r²SCAN run on Y3Pt4Ga2 [C2/m] finished: states at Fermi level with spin-orbit coupling = 0.49 per eV per atom
r²SCAN run on WNi6Ag [P4/mmm, tetragonal] finished: states at Fermi level with spin-orbit coupling = 0.46 per eV per atom
r²SCAN run on Y3Pt4Ge2 [C2/m] finished: states at Fermi level with spin-orbit coupling = 0.42 per eV per atom
r²SCAN run on Ag8Au2Sn [C2/m] finished: states at Fermi level with spin-orbit coupling = 0.27 per eV per atom
r2SCAN+rVV10 run on ScHfTe4 [P2/m, monoclinic] finished: states at Fermi level with spin-orbit coupling = 0.32 per eV per atom
r²SCAN run on Sr2Pd2Au [Immm] finished: states at Fermi level with spin-orbit coupling = 0.30 per eV per atom
r²SCAN run on Ca3Au4Sb2 [C2/m, monoclinic] finished: states at Fermi level with spin-orbit coupling = 0.25 per eV per atom
r²SCAN run on Nb2IrPd [P4/mmm, tetragonal] finished: states at Fermi level with spin-orbit coupling = 0.75 per eV per atom
r²SCAN run on ZrPdAu2 [Pmmn, orthorhombic] finished: states at Fermi level with spin-orbit coupling = 0.45 per eV per atom
r²SCAN run on LaAuAs [Cm, monoclinic] finished: states at Fermi level with spin-orbit coupling = 0.46 per eV per atom
r²SCAN run on BaAu2Ga2 [P4/nmm] finished: states at Fermi level with spin-orbit coupling = 0.51 per eV per atom
r²SCAN run on RhAu3Zn4 [P4/mmm, tetragonal] finished: states at Fermi level with spin-orbit coupling = 0.24 per eV per atom